First-principles data

Pd4CuAl3 (P4/mmm, no. 123); PBEsol; c44 93.59 GPa; Poisson's ratio (Hill) 0.370; longitudinal acoustic velocity (polycrystalline average) 5.284 km/s; polycrystalline shear wave velocity 2.397 km/s; Debye temperature from elastic constants 335.8 K